DFT results

Calculations on a missing O atom at the (100) 180° domain wall of ferroelectric orthorhombic HfO2 (space group Pca2₁) (same tetragonal distortion in both domains, no polar-layer offset, q = +2, defect at nonpolar parent coordinates (0.25, 0.25, 0.25), 4-coordinate O site, 51 Å² of DW per defect) with PBEsol on r2SCAN+rVV10 geometries (remark: not checked against measurements; the fixed cell favours places midway through a step; uncorrected for its images' field, which can attract the wall) yield a binding energy between defect and domain wall, E_b > 0 for attraction of 0.274 eV.

With LDA on r2SCAN+rVV10 geometries, we obtain for the Ti-site Sc dopant at a head-to-tail 90° domain wall on the (101) plane of tetragonal PbTiO3 (defect at (0.5, 0.5, 0.5) in the nonpolar prototype cell, charge -1, areal density on the wall of 1 per 89 Å²) (remark: not checked against measurements; the periodic cell distorts the wall's potential step; uncorrected for its images' field, which can attract the wall) a binding energy between defect and domain wall, E_b > 0 for attraction of 0.117 eV and a magnitude of ΔE between the domains on either side of the wall of 0.000 eV.

With r2SCAN on r2SCAN+rVV10 geometries, we obtain for Y in place of Hf at the head-to-tail 90° domain wall on (011) in polar orthorhombic (Pca21) HfO2 (a twin that exchanges b and c, by the operation (a,c,b), charge -1, defect at (0.5, 0.5, 0) of the non-polar parent's cell, one defect per 74 Å² of wall) (remark: not checked against measurements; the periodic cell distorts the wall's potential step; the wall slides freely from some places; uncorrected for its images' field, which can attract the wall) a binding energy between defect and domain wall, E_b > 0 for attraction of 0.097 eV.

With PBEsol on r2SCAN+rVV10 geometries, we obtain for Zr substituting for Hf at the 180° domain wall on (010) in ferroelectric orthorhombic (Pca2_1) HfO2 (with the tetragonal pattern reversed and the polar layers in register, which is locally Pbca, at -2% biaxial strain across the polar axis, charge 0, defect at (0, 0, 0) of the non-polar parent's cell, one defect per 52 Å² of wall) (remark: not checked against measurements) a binding energy between defect and domain wall, E_b > 0 for attraction of 0.001 eV and a magnitude of ΔE between the domains on either side of the wall of 0.000 eV.

With r2SCAN on r2SCAN+rVV10 geometries, we obtain for Y in place of Zr paired with a vacancy of O at the 180° domain wall on (010) in polar orthorhombic (Pca21) ZrO2 (with the tetragonal pattern kept and the polar layers in register, charge +1, defect at (0, 0, 0) and (-0.25, -0.25, 0.25) of the non-polar parent's cell, 3-fold O site, one defect per 54 Å² of wall) (remark: not checked against measurements; the wall slides freely from some places; uncorrected for its images' field, which can attract the wall) a binding energy between defect and domain wall, E_b > 0 for attraction of 0.990 eV.

Calculations on an B_Al–O_N complex at the 180° domain wall lying in the (11-20) plane of wurtzite AlN (inversion boundary with armchair geometry, one defect of charge +1 per 107 Å² of boundary, on sites (0.333, 0.667, 0) and (-0.333, 0.333, 0) of the nonpolar prototype cell) with LDA on r2SCAN+rVV10 geometries (remark: not checked against measurements; uncorrected for its images' field, which can attract the wall) yield a binding energy between defect and domain wall, E_b > 0 for attraction of 0.437 eV and a magnitude of ΔE between the domains on either side of the wall of 0.000 eV.

Calculations on Nd in place of Li at the 180° domain wall on (11-20) in R3c LiNbO3 (the Y wall, charge +2, defect at (0.25, 0.25, 0.25) of the non-polar parent's rhombohedral cell, one defect per 82 Å² of wall) with HSE06 on r2SCAN+rVV10 geometries (remark: not checked against measurements; uncorrected for its images' field, which can attract the wall) yield a binding energy between defect and domain wall, E_b > 0 for attraction of 0.058 eV and a magnitude of ΔE between the domains on either side of the wall of 0.000 eV.

Calculations on Sc in place of Ga paired with a vacancy of N at the 180° domain wall on (10-10) in wurtzite GaN (the zigzag inversion boundary IDB*, charge +1, defect at (0.333, 0.667, 0) and (-0.333, 0.333, 0) of the non-polar parent's cell, one defect per 99 Å² of wall) with HSE06 on r2SCAN+rVV10 geometries (remark: not checked against measurements; uncorrected for its images' field, which can attract the wall) yield a binding energy between defect and domain wall, E_b > 0 for attraction of 0.393 eV and a magnitude of ΔE between the domains on either side of the wall of 0.000 eV.

Calculations on Si substituting for Hf at the 180° domain wall on (010) in ferroelectric orthorhombic (Pca2_1) HfO2 (with the tetragonal pattern reversed and the polar layers in register, which is locally Pbca, at +1% biaxial strain across the polar axis, charge 0, defect at (0, 0, 0) of the non-polar parent's cell, one defect per 53 Å² of wall) with LDA on r2SCAN+rVV10 geometries (remark: not checked against measurements) yield a binding energy between defect and domain wall, E_b > 0 for attraction of -0.002 eV and a magnitude of ΔE between the domains on either side of the wall of 0.000 eV.

Calculations on polar orthorhombic Pca2₁ Hf0.5Zr0.5O2 with Y on an Hf site paired with a vacant O site at the 180° domain wall on (100) (one defect pair of net charge +1 per 51 Å² of wall, located at (0, 0, 0) and (0.25, -0.25, 0.25) of the non-polar parent cell, 3-coordinate oxygen site, cation species alternating plane by plane along c, tetragonal pattern conserved, polar layers in registry) with PBEsol on r2SCAN+rVV10 geometries (remark: not checked against measurements; the defect changes its form as the wall passes; a layer can be half reversed, so the wall's places are only nominal; the wall slides freely from some places; the fixed cell favours places midway through a step; the wall is held partway through a step, so it depends on the defects' spacing; uncorrected for its images' field, which can attract the wall) yield a binding energy between defect and domain wall, E_b > 0 for attraction of 0.543 eV.

With HSE06 on r2SCAN+rVV10 geometries, we obtain for polar orthorhombic Pca2₁ Hf0.5Zr0.5O2 with Al on an Hf site paired with a vacant O site at the 180° domain wall on (100) (tetragonal displacement pattern reversed, zero shift between polar layers, layered cation ordering alternating along the c axis, defect pair with q = +1 at (0, 0, 0) and (0.25, -0.25, 0.25) in nonpolar parent coordinates, O site of coordination number 3, areal pair density 1/(51 Å²) on the wall) (remark: not checked against measurements; the defect changes its form as the wall passes; a layer can be half reversed, so the wall's places are only nominal; the wall doesn't stay at some places; the wall slides freely from some places; uncorrected for its images' field, which can attract the wall) a binding energy between defect and domain wall, E_b > 0 for attraction of 1.160 eV.

With r2SCAN on r2SCAN+rVV10 geometries, we obtain for polar orthorhombic Pca2₁ Hf0.5Zr0.5O2 with Gd on an Hf site paired with a vacant O site at the 180° domain wall on (010) (with the tetragonal pattern reversed and the polar layers in register, which is locally Pbca, cations ordered in planes that alternate along c, charge +1, defect at (0, 0, 0) and (0.25, -0.25, -0.25) of the non-polar parent's cell, 3-fold O site, one defect per 53 Å² of wall) (remark: not checked against measurements; the defect partly reverses its neighbours; the defect changes its form as the wall passes; a layer can be half reversed, so the wall's places are only nominal; the defect's form is only metastable; uncorrected for its images' field, which can attract the wall) a binding energy between defect and domain wall, E_b > 0 for attraction of -0.060 eV.